formula & system & functional & remark & transition level above valence band of amorphous Si3N4 (0/-1) [eV] \\
\hline
N_O point defect near the interface of SiO2 on Si3N4 & at a depth of 1.4 Å in amorphous SiO2 from interface 2, 2-fold coordinated by Si & DFT (r2SCAN) & one site in one model; the same calculation in HSE06 missed its lab check & 0.65 \\